{"formula": "wurtzite AlN", "sg": "P63mc", "case": "Y on Al's site next to a vacancy of N, charge -1, spin 1, about Cs symmetry, nucleus: Al with 3 N at 1.90 to 1.95 Å, 2.85 Å from the atom with the most spin", "xc": "hybrid DFT (HSE06)", "remark": "the ground state is unsure; the isotropic part lacks core polarization", "smallest-magnitude principal value of the ²⁷Al hyperfine tensor [MHz]": 125, "²⁷Al principal hyperfine constant A_ii (middle in magnitude) [MHz]": 131, "largest-magnitude principal value of the ²⁷Al hyperfine tensor [MHz]": 157}
{"formula": "corundum (Al₂O₃)", "case": "pair made of Ca incorporated on the Al sublattice and interstitial H, charge +1, spin 1/2, about C1 symmetry, nucleus: Al with 6 O at 1.85 to 1.98 Å, 1.87 Å from the atom with the most spin", "xc": "hybrid DFT (HSE06)", "remark": "the isotropic part lacks core polarization", "smallest-magnitude principal value of the ²⁷Al hyperfine tensor [MHz]": -11.2, "²⁷Al principal hyperfine constant A_ii (middle in magnitude) [MHz]": -13.2, "largest-magnitude principal value of the ²⁷Al hyperfine tensor [MHz]": -13.9}